Relaxed structures from a DFT study of the reaction O-Ti(C5H5)(NMe2)2* + O3 → O-Ti(NMe2)2(C5H5O3)* (oxidant's insertion; following O-H* + TiCp(NMe2)3 → O-Ti(C5H5)(NMe2)2* + HNMe2; the grafted Ti is bonded to one O of the surface) on α-cristobalite SiO2(101) with 4.9 single silanols per nm²

They can include metastable forms and reference structures, such as a clean host or a free molecule. Learned potentials proposed many of the starting structures, and made any amorphous part.

A slab (C9H32N2O64Si32Ti), relaxed in r2SCAN+rVV10 with the first 40 atoms held:
140
Lattice="12.8567 0 0 -2.0524 12.6918 0 0 0 25" pbc="T T F"
H 7.08 2.814 6
H 3.353 5.987 6
H -0.375 9.16 6
H 8.755 12.333 6
H 1.73 0.184 6.474
H 10.859 3.357 6.474
H 7.132 6.53 6.474
H 3.405 9.703 6.474
O 5.86 1.102 7.332
O 2.133 4.275 7.332
O 11.262 7.448 7.332
O 7.535 10.621 7.332
Si 6.589 2.542 7.355
Si 2.862 5.715 7.355
Si -0.866 8.888 7.355
Si 8.264 12.061 7.355
Si 2.254 0.295 7.843
O 9.267 0.518 7.774
Si 11.383 3.467 7.843
O 5.539 3.691 7.774
Si 7.656 6.64 7.843
O 1.812 6.864 7.774
Si 3.929 9.813 7.843
O 10.941 10.037 7.774
O 0 2.816 7.898
O 9.129 5.989 7.898
O 5.402 9.162 7.898
O 1.675 12.335 7.898
Si 5.232 0.017 8.345
O 2.383 1.84 8.29
Si 1.505 3.19 8.345
O 11.512 5.013 8.29
Si 10.634 6.363 8.345
O 7.785 8.186 8.29
Si 6.907 9.536 8.345
O 4.058 11.358 8.29
O 7.806 2.577 8.414
O 4.078 5.75 8.414
O 0.351 8.923 8.414
O 9.481 12.096 8.414
Si 9.106 1.721 8.848
O 10.407 2.678 8.862
Si 5.378 4.89 8.852
O 6.679 5.848 8.863
Si 1.65 8.065 8.854
O 2.953 9.019 8.864
Si 10.782 11.238 8.855
O -0.775 12.196 8.863
O 5.25 0.672 9.813
O 1.53 3.833 9.824
O 10.648 7.002 9.826
O 6.888 10.172 9.83
O 8.926 1.144 10.343
O 5.196 4.291 10.342
O 1.45 7.492 10.352
O 10.612 10.672 10.362
O 0.05 2.189 11.234
O 1.754 11.694 11.237
Si 4.58 0.428 11.253
Si 0.846 3.599 11.26
O 9.151 5.382 11.256
Si 9.966 6.781 11.266
O 5.451 8.551 11.313
Si 6.23 9.973 11.292
O 3.539 1.627 11.566
O -0.165 4.814 11.584
O 8.974 8.009 11.596
O 5.229 11.187 11.64
Si 9.387 1.382 11.875
Si 5.652 4.521 11.879
Si 1.922 7.7 11.889
Si 11.076 10.898 11.9
O 10.854 0.765 12.148
O 3.384 7.071 12.132
O 9.521 2.955 12.223
O 7.12 3.914 12.167
O 5.767 6.092 12.214
O -0.309 10.303 12.182
O 2.048 9.265 12.262
O -1.674 12.467 12.266
O 5.733 0.483 12.375
Si 12.399 1.15 12.375
O 1.994 3.602 12.402
Si 8.666 4.313 12.382
O 11.124 6.783 12.398
Si 4.927 7.46 12.397
O 7.425 9.998 12.386
Si 1.249 10.66 12.387
Si 3.324 2.736 12.727
Si -0.405 5.924 12.741
Si 8.738 9.13 12.742
O 8.326 0.635 12.823
O 4.586 3.743 12.821
O 0.858 6.928 12.837
O 10.015 10.12 12.844
Si 5.001 12.316 12.795
O -0.232 1.837 13.84
O 1.522 11.347 13.844
O 8.903 4.964 13.86
O 5.104 8.035 13.903
O 3.008 1.987 14.143
H 2.449 11.346 14.131
H 3.347 1.088 14.243
H 0.675 1.793 14.175
H 9.818 4.946 14.173
O -0.751 5.181 14.151
H 6.008 8.234 14.175
O 8.389 8.413 14.165
O 4.717 11.67 14.222
H -0.385 4.299 14.286
H 8.743 7.531 14.318
H 8.44 12.278 14.69
H 7.344 1.744 14.802
H 5.675 2.344 14.819
H 7.347 10.926 14.98
C 6.526 2.061 15.449
C 7.832 11.78 15.458
H 3.498 9.445 15.632
H 10.107 1.718 15.856
N 8.904 0.002 16.005
H 6.858 2.964 15.98
Ti 5.048 12.089 16.059
H 8.515 11.394 16.23
H 6.061 9.252 16.345
N 6.153 1.014 16.4
C 3.953 9.962 16.463
C 9.517 1.164 16.602
H 4.264 1.886 16.712
C 5.316 9.864 16.83
H 8.761 1.832 17.012
C 5.12 1.503 17.285
C 3.341 10.897 17.316
H 2.311 11.217 17.267
H 10.205 0.883 17.413
H 5.493 2.337 17.896
C 5.543 10.724 17.93
H 4.763 0.724 17.953
C 4.327 11.375 18.221
H 6.486 10.882 18.428
H 4.181 12.113 18.995

A slab (C9H32N2O64Si32Ti), relaxed in r2SCAN+rVV10 with the first 40 atoms held:
140
Lattice="12.8567 0 0 -2.0524 12.6918 0 0 0 25" pbc="T T F"
H 7.08 2.814 6
H 3.353 5.987 6
H -0.375 9.16 6
H 8.755 12.333 6
H 1.73 0.184 6.474
H 10.859 3.357 6.474
H 7.132 6.53 6.474
H 3.405 9.703 6.474
O 5.86 1.102 7.332
O 2.133 4.275 7.332
O 11.262 7.448 7.332
O 7.535 10.621 7.332
Si 6.589 2.542 7.355
Si 2.862 5.715 7.355
Si -0.866 8.888 7.355
Si 8.264 12.061 7.355
Si 2.254 0.295 7.843
O 9.267 0.518 7.774
Si 11.383 3.467 7.843
O 5.539 3.691 7.774
Si 7.656 6.64 7.843
O 1.812 6.864 7.774
Si 3.929 9.813 7.843
O 10.941 10.037 7.774
O 0 2.816 7.898
O 9.129 5.989 7.898
O 5.402 9.162 7.898
O 1.675 12.335 7.898
Si 5.232 0.017 8.345
O 2.383 1.84 8.29
Si 1.505 3.19 8.345
O 11.512 5.013 8.29
Si 10.634 6.363 8.345
O 7.785 8.186 8.29
Si 6.907 9.536 8.345
O 4.058 11.358 8.29
O 7.806 2.577 8.414
O 4.078 5.75 8.414
O 0.351 8.923 8.414
O 9.481 12.096 8.414
Si 10.778 11.239 8.847
Si 9.109 1.721 8.851
O 10.408 2.68 8.862
Si 5.375 4.887 8.855
O 6.678 5.844 8.865
Si 1.652 8.066 8.856
O 2.954 9.021 8.863
O -0.775 12.193 8.865
O 5.227 0.651 9.837
O 1.512 3.877 9.794
O 10.67 7.005 9.823
O 6.925 10.165 9.829
O 5.18 4.275 10.342
O 10.564 10.658 10.339
O 8.951 1.153 10.353
O 1.468 7.512 10.366
O 0.137 2.172 11.233
Si 0.867 3.618 11.238
O 9.187 5.357 11.223
Si 4.601 0.401 11.307
Si 9.987 6.765 11.258
O 5.474 8.527 11.279
Si 6.267 9.939 11.283
O 1.748 11.684 11.267
O -0.183 4.793 11.589
O 8.979 7.979 11.587
O 5.275 11.161 11.617
O 3.587 1.6 11.707
Si 9.43 1.38 11.884
Si 5.663 4.5 11.874
Si 1.932 7.713 11.907
Si 11.065 10.862 11.862
O 7.141 3.902 12.122
O -0.33 10.225 12.083
O 10.909 0.791 12.15
O 5.776 6.073 12.191
O 3.401 7.1 12.163
O -1.656 12.426 12.245
O 9.539 2.951 12.251
O 2.067 3.701 12.305
O 2.027 9.269 12.329
O 5.78 0.388 12.415
Si 12.463 1.138 12.372
Si 8.679 4.31 12.358
O 11.135 6.774 12.4
Si 4.96 7.451 12.383
O 7.441 9.951 12.396
Si 1.198 10.659 12.4
Si -0.396 5.912 12.742
Si 8.757 9.088 12.748
O 8.382 0.604 12.827
Si 3.317 2.789 12.778
O 0.871 6.912 12.84
O 10.025 10.092 12.839
Si 5.082 12.264 12.793
O 4.636 3.729 12.866
O -0.117 1.809 13.834
O 8.889 5.009 13.821
O 1.393 11.365 13.832
O 5.202 8.023 13.879
H 0.828 1.906 14.061
H 6.107 8.253 14.125
O 2.758 2.237 14.193
H 9.793 4.97 14.163
O -0.728 5.181 14.163
H 8.7 7.419 14.238
O 8.45 8.348 14.165
H -0.377 4.293 14.29
O 5.014 11.588 14.251
H 5.426 0.636 14.7
H 4.196 11.329 14.712
H -1.625 11.493 14.665
H 3.182 1.592 14.82
H 2.576 9.114 14.846
H -0.411 9.184 15.29
H 5.266 2.219 15.448
C 5.226 1.139 15.641
C -1.081 11.287 15.571
H 4.105 9.038 15.707
Ti 1.307 11.637 15.665
C 3.05 9.304 15.81
C -0.443 10.071 15.906
N 3.908 0.762 16.161
N 2.909 10.702 16.193
H 6.031 0.892 16.344
H 0.87 0.538 16.619
H 2.605 8.632 16.559
C -0.839 12.207 16.606
H 3.584 2.7 16.918
C 0.177 10.237 17.17
C 3.556 1.655 17.253
H 4.648 10.776 17.373
C 3.569 10.955 17.46
H 2.562 1.451 17.64
C -0.061 11.559 17.6
H 0.749 9.49 17.699
H 3.415 11.986 17.78
H 4.273 1.561 18.081
H 3.187 10.29 18.25
H 0.307 11.999 18.515

A slab (C9H32N2O64Si32Ti), relaxed in r2SCAN+rVV10 with the first 40 atoms held:
140
Lattice="12.8567 0 0 -2.0524 12.6918 0 0 0 25" pbc="T T F"
H 7.08 2.814 6
H 3.353 5.987 6
H -0.375 9.16 6
H 8.755 12.333 6
H 1.73 0.184 6.474
H 10.859 3.357 6.474
H 7.132 6.53 6.474
H 3.405 9.703 6.474
O 5.86 1.102 7.332
O 2.133 4.275 7.332
O 11.262 7.448 7.332
O 7.535 10.621 7.332
Si 6.589 2.542 7.355
Si 2.862 5.715 7.355
Si -0.866 8.888 7.355
Si 8.264 12.061 7.355
Si 2.254 0.295 7.843
O 9.267 0.518 7.774
Si 11.383 3.467 7.843
O 5.539 3.691 7.774
Si 7.656 6.64 7.843
O 1.812 6.864 7.774
Si 3.929 9.813 7.843
O 10.941 10.037 7.774
O 0 2.816 7.898
O 9.129 5.989 7.898
O 5.402 9.162 7.898
O 1.675 12.335 7.898
Si 5.232 0.017 8.345
O 2.383 1.84 8.29
Si 1.505 3.19 8.345
O 11.512 5.013 8.29
Si 10.634 6.363 8.345
O 7.785 8.186 8.29
Si 6.907 9.536 8.345
O 4.058 11.358 8.29
O 7.806 2.577 8.414
O 4.078 5.75 8.414
O 0.351 8.923 8.414
O 9.481 12.096 8.414
Si 1.646 8.065 8.85
Si 9.105 1.719 8.852
O 10.407 2.675 8.863
Si 5.377 4.894 8.858
O 6.682 5.846 8.864
O 2.954 9.014 8.866
Si 10.783 11.239 8.851
O -0.774 12.197 8.863
O 5.263 0.656 9.821
O 1.539 3.826 9.826
O 10.64 6.989 9.831
O 6.934 10.157 9.833
O 8.917 1.142 10.348
O 1.392 7.504 10.342
O 5.182 4.351 10.37
O 10.616 10.67 10.354
O 0.061 2.156 11.213
O 1.793 11.631 11.222
Si 4.609 0.371 11.261
Si 0.86 3.564 11.259
O 9.209 5.323 11.281
Si 9.991 6.744 11.285
O 5.492 8.478 11.256
Si 6.28 9.896 11.283
O 3.563 1.557 11.599
O -0.152 4.77 11.602
O 8.979 7.951 11.636
O 5.246 11.088 11.623
Si 9.384 1.333 11.886
Si 5.639 4.524 11.916
Si 1.917 7.661 11.863
Si 11.091 10.885 11.888
O 3.386 7.016 11.981
O 10.865 0.734 12.127
O 7.114 3.914 12.144
O -0.295 10.273 12.151
O 9.483 2.895 12.289
O 2.065 9.216 12.294
O -1.648 12.452 12.266
O 5.764 0.392 12.385
Si 12.407 1.125 12.359
O 2.01 3.544 12.398
Si 8.661 4.281 12.402
O 5.732 6.072 12.375
O 11.169 6.762 12.392
Si 4.894 7.453 12.366
O 7.438 9.901 12.411
Si 1.262 10.616 12.376
Si 3.335 2.682 12.742
O 8.353 0.522 12.823
O 4.595 3.69 12.834
Si -0.381 5.886 12.755
O 0.898 6.874 12.842
Si 8.79 9.085 12.784
O 10.028 10.123 12.829
Si 5.026 12.206 12.784
O -0.24 1.827 13.821
O 5.009 8.127 13.839
O 1.512 11.323 13.83
O 8.835 4.941 13.88
H 4.879 9.081 13.92
H 2.435 11.33 14.126
H 3.307 1.023 14.239
H 0.662 1.783 14.169
O 3.019 1.941 14.163
H 9.741 5.049 14.198
O -0.722 5.151 14.167
O 4.735 11.483 14.182
H -0.427 4.239 14.268
H 8.273 7.556 14.323
O 8.683 8.424 14.256
H 8.372 11.986 14.691
H 7.373 1.58 14.766
H 5.714 2.209 14.774
H 7.287 10.659 15.094
C 6.557 1.914 15.409
C 7.783 11.54 15.505
H 3.185 9.399 15.66
H 10.087 1.501 15.778
H 6.903 2.812 15.938
Ti 5.015 11.925 16.043
N 6.822 12.495 16.02
H 5.766 8.978 16.229
H 8.482 11.2 16.282
N 6.162 0.878 16.364
C 3.741 9.875 16.454
C 9.513 0.98 16.558
H 4.285 1.771 16.695
C 5.107 9.654 16.754
H 8.774 1.668 16.966
C 5.154 1.404 17.257
C 3.251 10.848 17.341
H 2.248 11.246 17.345
H 10.22 0.719 17.358
H 5.55 2.258 17.825
C 5.455 10.479 17.848
H 4.814 0.654 17.966
C 4.313 11.231 18.202
H 6.428 10.545 18.309
H 4.265 11.969 18.988

A slab (C9H32N2O67Si32Ti), relaxed in r2SCAN+rVV10 with the first 40 atoms held:
143
Lattice="12.8567 0 0 -2.0524 12.6918 0 0 0 25" pbc="T T F"
H 7.08 2.814 6
H 3.353 5.987 6
H -0.375 9.16 6
H 8.755 12.333 6
H 1.73 0.184 6.474
H 10.859 3.357 6.474
H 7.132 6.53 6.474
H 3.405 9.703 6.474
O 5.86 1.102 7.332
O 2.133 4.275 7.332
O 11.262 7.448 7.332
O 7.535 10.621 7.332
Si 6.589 2.542 7.355
Si 2.862 5.715 7.355
Si -0.866 8.888 7.355
Si 8.264 12.061 7.355
Si 2.254 0.294 7.843
O 9.266 0.518 7.774
Si 11.383 3.467 7.843
O 5.539 3.691 7.774
Si 7.656 6.64 7.843
O 1.812 6.864 7.774
Si 3.929 9.813 7.843
O 10.942 10.037 7.774
O 0 2.816 7.898
O 9.129 5.989 7.898
O 5.402 9.162 7.898
O 1.675 12.335 7.898
Si 5.232 0.017 8.345
O 2.383 1.84 8.29
Si 1.505 3.19 8.345
O 11.512 5.013 8.29
Si 10.634 6.363 8.345
O 7.785 8.186 8.29
Si 6.907 9.536 8.345
O 4.058 11.358 8.29
O 7.806 2.577 8.414
O 4.078 5.75 8.414
O 0.351 8.923 8.414
O 9.48 12.096 8.414
Si 9.102 1.719 8.848
Si 1.65 8.064 8.846
Si 10.776 11.237 8.849
O 10.41 2.669 8.866
Si 5.381 4.894 8.856
O 6.681 5.852 8.862
O 2.951 9.022 8.865
O -0.774 12.189 8.866
O 1.497 3.821 9.828
O 10.693 7.026 9.812
O 6.98 10.188 9.814
O 5.224 0.609 9.856
O 8.855 1.154 10.337
O 1.47 7.46 10.335
O 10.553 10.644 10.334
O 5.231 4.341 10.368
O 9.348 5.291 11.218
O 5.499 8.52 11.18
Si 6.307 9.923 11.245
Si 0.94 3.617 11.328
Si 10.063 6.742 11.261
Si 4.651 0.441 11.361
O 0.218 2.177 11.437
O 1.745 11.76 11.448
O 8.988 7.901 11.603
O 5.296 11.129 11.578
O 3.707 1.689 11.736
O -0.096 4.805 11.691
Si 9.457 1.315 11.831
Si 1.978 7.695 11.849
O 10.926 0.661 11.87
Si 5.769 4.568 11.884
Si 11.077 10.827 11.851
O -0.312 10.172 12.009
O 7.245 3.96 12.1
O 3.455 7.085 12.094
O 5.879 6.144 12.248
O 2.109 9.267 12.192
O 9.598 2.869 12.253
Si 4.995 7.487 12.323
O -1.644 12.377 12.266
O 5.869 0.418 12.429
Si 12.404 1.058 12.405
O 2.18 3.742 12.351
Si 8.804 4.267 12.357
O 11.218 6.817 12.386
O 7.452 9.895 12.388
Si 1.199 10.587 12.408
Si 8.776 9.033 12.738
O 8.461 0.53 12.838
Si 3.453 2.861 12.829
Si -0.33 5.958 12.811
O 10.047 10.031 12.829
Si 5.135 12.233 12.754
O 4.757 3.822 12.887
O 0.95 6.959 12.856
O 9.039 4.963 13.817
O 5.178 8.221 13.781
O 12.302 1.527 13.931
O 1.291 11.019 13.966
H 6.072 8.173 14.146
H 4.983 10.483 14.086
H 9.947 4.923 14.154
O 8.464 8.314 14.172
O 4.96 11.445 14.171
H -0.008 2.245 14.346
O 3.134 2.242 14.285
O -0.677 5.352 14.265
H 8.749 7.395 14.252
H -0.084 4.639 14.638
H 2.605 8.324 14.589
H 2.372 2.687 14.745
H 10.721 11.643 14.755
H -0.586 12.461 14.971
O 0.88 3.394 15.128
C -1.353 11.869 15.481
H 3.392 12.437 15.538
H 4.492 1.242 15.579
C 2.308 8.668 15.564
Ti 1.035 10.639 15.734
H 10.238 9.613 15.825
H 0.335 7.683 15.86
H 3.974 10.028 16.122
N -0.81 10.637 16.056
C 4.838 0.384 16.178
C 1.104 8.341 16.238
H -1.784 12.501 16.267
C 3.037 9.556 16.377
O 0.531 3.169 16.487
C 10.994 9.808 16.594
N 1.628 12.38 16.664
H 11.38 8.854 16.944
H 5.437 0.77 17.01
O 1.552 2.982 17.238
H 2.42 1.223 17.275
H 10.492 10.313 17.43
C 1.11 9.016 17.485
C 2.299 9.768 17.569
C 2.957 0.346 17.699
H 0.171 12.372 18.15
H 0.333 8.983 18.232
H 2.594 10.4 18.392
H 3.63 0.758 18.459

A slab (C9H32N2O67Si32Ti), relaxed in r2SCAN+rVV10 with the first 40 atoms held:
143
Lattice="12.8567 0 0 -2.0524 12.6918 0 0 0 25" pbc="T T F"
H 7.08 2.814 6
H 3.353 5.987 6
H -0.375 9.16 6
H 8.755 12.333 6
H 1.73 0.184 6.474
H 10.859 3.357 6.474
H 7.132 6.53 6.474
H 3.405 9.703 6.474
O 5.86 1.102 7.332
O 2.133 4.275 7.332
O 11.262 7.448 7.332
O 7.535 10.621 7.332
Si 6.589 2.542 7.355
Si 2.862 5.715 7.355
Si -0.866 8.888 7.355
Si 8.264 12.061 7.355
Si 2.254 0.294 7.843
O 9.266 0.518 7.774
Si 11.383 3.467 7.843
O 5.539 3.691 7.774
Si 7.656 6.64 7.843
O 1.812 6.864 7.774
Si 3.929 9.813 7.843
O 10.942 10.037 7.774
O 0 2.816 7.898
O 9.129 5.989 7.898
O 5.402 9.162 7.898
O 1.675 12.335 7.898
Si 5.232 0.017 8.345
O 2.383 1.84 8.29
Si 1.505 3.19 8.345
O 11.512 5.013 8.29
Si 10.634 6.363 8.345
O 7.785 8.186 8.29
Si 6.907 9.536 8.345
O 4.058 11.358 8.29
O 7.806 2.577 8.414
O 4.078 5.75 8.414
O 0.351 8.923 8.414
O 9.48 12.096 8.414
Si 9.102 1.719 8.848
Si 1.65 8.064 8.847
Si 10.775 11.237 8.848
O 10.41 2.669 8.866
Si 5.381 4.894 8.856
O 6.681 5.852 8.862
O 2.951 9.022 8.865
O -0.774 12.188 8.866
O 1.492 3.825 9.825
O 10.693 7.026 9.812
O 6.984 10.185 9.815
O 5.225 0.609 9.857
O 8.856 1.154 10.337
O 1.47 7.466 10.339
O 10.548 10.643 10.331
O 5.233 4.342 10.37
O 9.355 5.289 11.221
O 5.506 8.515 11.181
Si 6.312 9.918 11.245
Si 0.942 3.619 11.327
Si 10.069 6.74 11.263
Si 4.654 0.438 11.361
O 0.227 2.176 11.439
O 1.752 11.755 11.444
O 8.992 7.897 11.608
O 5.299 11.124 11.575
O 3.707 1.682 11.743
O -0.095 4.803 11.698
Si 9.463 1.313 11.829
Si 11.077 10.827 11.846
O 10.932 0.661 11.865
Si 5.774 4.564 11.886
Si 1.979 7.692 11.855
O -0.312 10.168 11.995
O 7.252 3.96 12.099
O 3.457 7.084 12.092
O 2.108 9.264 12.208
O 9.602 2.865 12.254
O 2.193 3.752 12.335
O 5.878 6.139 12.256
Si 4.997 7.484 12.325
O -1.638 12.376 12.262
O 5.873 0.412 12.43
Si 12.409 1.058 12.406
Si 8.811 4.266 12.36
O 11.225 6.817 12.386
O 7.456 9.891 12.39
Si 1.195 10.584 12.401
Si 8.781 9.032 12.741
Si 5.141 12.229 12.749
O 8.467 0.525 12.835
Si 3.453 2.863 12.829
Si -0.327 5.953 12.821
O 10.051 10.032 12.828
O 4.768 3.809 12.891
O 0.956 6.953 12.863
O 9.045 4.959 13.82
O 5.178 8.22 13.783
O 12.308 1.523 13.931
O 1.269 11.028 13.959
H 6.072 8.169 14.149
H 5.002 10.475 14.077
H 9.952 4.919 14.162
O 8.471 8.317 14.177
O 4.966 11.437 14.166
O 3.108 2.267 14.288
O -0.683 5.357 14.274
H 8.761 7.4 14.261
H 0.013 2.234 14.357
H 2.28 2.688 14.682
H -0.086 4.669 14.682
H 2.568 8.342 14.66
H 10.694 11.625 14.743
H -0.621 12.466 14.918
O 0.882 3.361 15.1
H 4.564 1.307 15.502
C -1.381 11.888 15.456
H 3.397 12.454 15.472
C 2.294 8.73 15.627
Ti 1.016 10.699 15.733
H 10.246 9.621 15.894
H 0.335 7.747 16.015
C 4.868 0.434 16.1
H 3.965 10.121 16.082
N -0.821 10.688 16.08
H -1.816 12.55 16.214
C 1.107 8.428 16.344
C 3.037 9.658 16.38
O 0.677 3.033 16.503
N 1.621 12.491 16.582
C 10.995 9.867 16.656
H 5.475 0.795 16.939
H 2.45 1.411 17.019
H 11.396 8.939 17.056
O 0.194 4 17.173
C 2.924 0.564 17.536
H 10.48 10.407 17.461
C 1.136 9.159 17.556
C 2.322 9.922 17.578
H 0.092 12.65 17.993
H 3.583 0.987 18.301
H 0.376 9.157 18.321
H 2.634 10.59 18.366

A slab (C9H32N2O67Si32Ti), relaxed in r2SCAN+rVV10 with the first 40 atoms held:
143
Lattice="12.8567 0 0 -2.0524 12.6918 0 0 0 25" pbc="T T F"
H 7.08 2.814 6
H 3.353 5.987 6
H -0.375 9.16 6
H 8.755 12.333 6
H 1.73 0.184 6.474
H 10.859 3.357 6.474
H 7.132 6.53 6.474
H 3.405 9.703 6.474
O 5.86 1.102 7.332
O 2.133 4.275 7.332
O 11.262 7.448 7.332
O 7.535 10.621 7.332
Si 6.589 2.542 7.355
Si 2.862 5.715 7.355
Si -0.866 8.888 7.355
Si 8.264 12.061 7.355
Si 2.254 0.294 7.843
O 9.266 0.518 7.774
Si 11.383 3.467 7.843
O 5.539 3.691 7.774
Si 7.656 6.64 7.843
O 1.812 6.864 7.774
Si 3.929 9.813 7.843
O 10.942 10.037 7.774
O 0 2.816 7.898
O 9.129 5.989 7.898
O 5.402 9.162 7.898
O 1.675 12.335 7.898
Si 5.232 0.017 8.345
O 2.383 1.84 8.29
Si 1.505 3.19 8.345
O 11.512 5.013 8.29
Si 10.634 6.363 8.345
O 7.785 8.186 8.29
Si 6.907 9.536 8.345
O 4.058 11.358 8.29
O 7.806 2.577 8.414
O 4.078 5.75 8.414
O 0.351 8.923 8.414
O 9.48 12.096 8.414
Si 9.102 1.719 8.847
Si 1.65 8.064 8.848
Si 10.775 11.237 8.848
O 10.409 2.669 8.866
Si 5.382 4.893 8.857
O 6.681 5.852 8.862
O 2.952 9.021 8.865
O -0.774 12.188 8.866
O 1.497 3.827 9.825
O 10.691 7.025 9.812
O 6.987 10.183 9.815
O 5.225 0.61 9.857
O 8.85 1.152 10.335
O 1.469 7.47 10.341
O 10.549 10.642 10.331
O 5.234 4.341 10.371
O 9.352 5.29 11.225
O 5.509 8.51 11.181
Si 6.313 9.915 11.243
Si 0.94 3.615 11.324
Si 10.068 6.74 11.265
Si 4.654 0.433 11.361
O 0.223 2.172 11.422
O 1.755 11.746 11.438
O 8.994 7.899 11.612
O 5.298 11.121 11.568
O 3.704 1.672 11.748
O -0.097 4.798 11.695
Si 9.46 1.311 11.826
Si 11.076 10.828 11.847
O 10.928 0.656 11.854
Si 5.772 4.561 11.888
Si 1.977 7.69 11.858
O -0.313 10.169 12
O 7.25 3.958 12.104
O 3.457 7.084 12.09
O 2.104 9.26 12.222
O 9.6 2.863 12.251
O 2.186 3.74 12.339
O 5.875 6.136 12.26
Si 4.996 7.482 12.325
O -1.64 12.378 12.259
O 5.873 0.406 12.431
Si 12.404 1.059 12.393
Si 8.81 4.263 12.363
O 11.227 6.815 12.385
O 7.455 9.891 12.391
Si 1.195 10.584 12.404
Si 8.781 9.034 12.744
Si 5.142 12.223 12.745
O 8.466 0.521 12.833
Si 3.45 2.855 12.832
Si -0.328 5.947 12.82
O 10.049 10.036 12.83
O 4.764 3.804 12.889
O 0.957 6.944 12.864
O 9.047 4.951 13.824
O 5.176 8.221 13.782
O 12.295 1.535 13.914
O 1.269 11.045 13.957
H 5.007 10.463 14.065
H 9.954 4.909 14.166
H 6.069 8.17 14.15
O 8.472 8.322 14.182
O 4.973 11.425 14.159
H 0.005 2.24 14.341
O 3.11 2.263 14.294
O -0.691 5.347 14.269
H 8.768 7.407 14.271
H 2.28 2.681 14.688
H -0.107 4.652 14.681
H 2.539 8.37 14.692
H 10.719 11.671 14.745
H -0.596 12.516 14.903
O 0.882 3.346 15.108
H 3.435 12.48 15.433
H 4.679 1.375 15.516
C -1.357 11.952 15.454
C 2.286 8.779 15.656
Ti 1.033 10.762 15.741
H 10.27 9.691 15.955
C 4.938 0.468 16.081
H 0.318 7.832 16.09
H 3.98 10.158 16.061
N -0.8 10.768 16.108
H -1.793 12.634 16.194
C 1.106 8.506 16.396
C 3.051 9.711 16.381
O 0.641 2.981 16.495
N 1.665 12.567 16.551
C 11.015 9.969 16.711
H 5.565 0.767 16.93
H 2.541 1.533 16.935
O -0.148 3.78 17.09
H -1.442 9.059 17.151
C 2.975 0.68 17.476
H 10.495 10.54 17.491
C 1.161 9.259 17.594
C 2.357 10.008 17.584
H 2.166 0.11 17.929
H 3.634 1.095 18.247
H 0.412 9.283 18.369
H 2.688 10.686 18.355
